Simulation summary

## NiPt₂O₆ (C2/c)
r2SCANh results
total magnetic moment per atom: 0.00 μB per atom

## ZrTa₂Nb₅ (I4/mmm)
PBEsol results
total magnetic moment per atom: 0.00 μB per atom

## CaNdO₂ (I4₁/amd)
r²SCAN results
remark: 4f moments left out
total magnetic moment per atom: 0.00 μB per atom

## 3R-MoS₂
vdW-DF3-opt2 results
total magnetic moment per atom: 0.00 μB per atom

## Po₃Se₄ (P2/c)
r2SCAN+rVV10 results
remark: the magnetic order is undecided
total magnetic moment per atom: 0.11 μB per atom

## NiMn₂GeO₆ (R3)
r2SCAN+U results
total magnetic moment per atom: 0.60 μB per atom

## Be₃Sc₂Th₃O₁₂ (Ia3̄d)
r²SCAN results
total magnetic moment per atom: 0.00 μB per atom

## HfTiNb₂ (F4̄3m)
PBEsol results
total magnetic moment per atom: 0.00 μB per atom

## Mg₃AlB₆O (R3m)
r²SCAN results
total magnetic moment per atom: 0.00 μB per atom

## Ru2BeSi (Fm-3m)
r²SCAN results
total magnetic moment per atom: 0.00 μB per atom

## LiMoOCl₂F₃ (P1̄)
rev-vdW-DF2 results
total magnetic moment per atom: 0.00 μB per atom

## AcP (Fm3̄m)
r²SCAN results
total magnetic moment per atom: 0.00 μB per atom